Computed values

Crystal, Space group, Case, Theory, Calculated smallest valence-to-conduction band gap at the same k-point [eV]
InGa4Sb5, I-4, "(100) surface, 14.7 Å film", HSE06 hybrid DFT, 1.230